PBEsol+DMFT gives VPtSe4 (C2/m) a computed electronic band gap of 0.00 eV. DFT-PBEsol gives MgZnHg2SeTe3 (Pm) a ΔE relative to the Pmm2 configuration of -4.852 meV per atom.